DFT results

Q: What does DFT (PBEsol) give for Li<sub>5</sub>AgO<sub>2</sub>S (#123) (+1.5% uniaxial strain along [100])?
A: The lattice parameter c is 8.077 angstrom, the density is 2.926 g/cc, the mean NN distance is 2.016 angstrom, the shortest bond length from Li to its first coordination sphere is 1.919 angstrom, the longest Li bond length in the first coordination shell is 2.018 angstrom and the strain averaged over the two transverse directions is -0.237 %.

Task: estimate the DFT (PBEsol) result for Ga<sub>2</sub>AlN<sub>3</sub> (#156) (+1.6% biaxial strain in the (10-10) plane).
Answer: lattice parameter c 15.61 angstrom, density 5.102 g/cc, mean NN distance 1.931 angstrom, shortest bond length from N to its first coordination sphere 1.917 angstrom, longest N bond length in the first coordination shell 1.982 angstrom and (10-10) out-of-plane strain -0.980 %

Q: What does DFT (PBE) give for Ag<sub>2</sub>PbGeSe<sub>4</sub> (#82) (+1% uniaxial strain along [110])?
A: The lattice parameter c is 12.54 angstrom, the density is 5.658 g/cc, the mean NN distance is 2.558 angstrom, the shortest bond length from Ag to its first coordination sphere is 2.672 angstrom, the longest Ag bond length in the first coordination shell is 2.744 angstrom and the strain averaged over the two transverse directions is -0.368 %.

Q: What does DFT (PBE) give for EuSnN<sub>2</sub> (#156) (-3% biaxial strain in the (10-10) plane)?
A: The lattice parameter c is 5.849 angstrom, the density is 6.915 g/cc, the mean NN distance is 2.156 angstrom, the shortest bond length from Eu to its first coordination sphere is 2.307 angstrom, the longest Eu bond length in the first coordination shell is 2.475 angstrom and the (10-10) out-of-plane strain is 3.711 %.

Task: estimate the DFT (PBEsol) result for ordered Ba<sub>0.5</sub>Ca<sub>0.5</sub>F<sub>2</sub> (#166) (+0.75% biaxial strain in the (11-20) plane).
Answer: lattice parameter c 20.11 angstrom, density 4.258 g/cc, mean NN distance 2.410 angstrom, shortest bond length from Ba to its first coordination sphere 2.598 angstrom, longest Ba bond length in the first coordination shell 2.674 angstrom and (11-20) out-of-plane strain -0.902 %

Task: estimate the DFT (r2SCAN) result for PtNiSi<sub>2</sub> (#99) (+1% uniaxial strain along [100]).
Answer: lattice parameter c 4.828 angstrom, density 9.828 g/cc, mean NN distance 2.346 angstrom, shortest bond length from Ni to its first coordination sphere 2.295 angstrom, longest Ni bond length in the first coordination shell 2.833 angstrom and strain averaged over the two transverse directions -0.381 %

Q: What does DFT-LDA give for PbSiF<sub>6</sub> (#148) (+1% biaxial strain in the (10-10) plane)?
A: The lattice parameter c is 14.08 angstrom, the density is 5.725 g/cc, the mean NN distance is 1.779 angstrom, the shortest bond length from Pb to its first coordination sphere is 2.455 angstrom, the longest Pb bond length in the first coordination shell is 2.468 angstrom and the (10-10) out-of-plane strain is -0.901 %.

Task: estimate the DFT (PBE) result for Li4AgCl5 (R-3m) (-1% uniaxial strain along [11-20]).
Answer: lattice parameter c 46.18 angstrom, density 2.881 g/cc, mean NN distance 2.595 angstrom, shortest bond length from Li to its first coordination sphere 2.569 angstrom, longest Li bond length in the first coordination shell 2.606 angstrom and strain averaged over the two transverse directions 0.273 %

Task: estimate the DFT (PBE) result for RhCo<sub>2</sub>Pt<sub>3</sub> (#123) (+0.5% uniaxial strain along [100]).
Answer: lattice parameter c 11.35 angstrom, density 15.94 g/cc, mean NN distance 2.659 angstrom, shortest bond length from Pt to its first coordination sphere 2.642 angstrom, longest Pt bond length in the first coordination shell 2.782 angstrom and strain averaged over the two transverse directions -0.144 %

Q: What does DFT (PBE) give for Bi<sub>2</sub>FeAlO<sub>6</sub> (#146) (+2.4% biaxial strain in the (11-20) plane)?
A: The lattice parameter c is 14.21 angstrom, the density is 7.753 g/cc, the mean NN distance is 1.986 angstrom, the shortest bond length from Fe to its first coordination sphere is 1.944 angstrom, the longest Fe bond length in the first coordination shell is 2.437 angstrom and the (11-20) out-of-plane strain is -1.090 %.

Q: What does DFT (PBEsol) give for InGa2PBi2 (I-4m2) (+1% uniaxial strain along [100])?
A: The lattice parameter c is 18.75 angstrom, the density is 6.636 g/cc, the mean NN distance is 2.618 angstrom, the shortest bond length from Ga to its first coordination sphere is 2.480 angstrom, the longest Ga bond length in the first coordination shell is 2.709 angstrom and the strain averaged over the two transverse directions is -0.352 %.

Q: What does DFT (PBEsol) give for Pb<sub>3</sub>MgSnS<sub>5</sub> (#107) (+2% biaxial strain in the (100) plane)?
A: The lattice parameter c is 29.29 angstrom, the density is 6.219 g/cc, the mean NN distance is 2.704 angstrom, the shortest bond length from Sn to its first coordination sphere is 2.633 angstrom, the longest Sn bond length in the first coordination shell is 3.275 angstrom and the (100) out-of-plane strain is -1.390 %.